Calculated properties

DFT-HSE06 predicts that the Cd_Ge defect in Ti5Ge3 (P63/mcm) (1 of 12 replaced) has a substitution energy of 2.9 eV. SevenNet-0+D3(BJ) (machine-learned potential) predicts that Te substituting for S (site 3 of 5) in ZrSn3S5Se3 (P3m1) (1 in 15) has a substitution energy of 1.1 eV. DFT-HSE06 predicts that the Cu_Zn defect in MgCd2Zn2O5 (I-4m2) (1 of 10 replaced) (remark: doubtful: it includes the strain energy of another functional's geometry) has a substitution energy of 2.2 eV. DFT-HSE06 gives the Cl_C defect in Ti2AlC MAX phase (P63/mmc) (1 of 8 replaced) a substitution energy of 2.2 eV.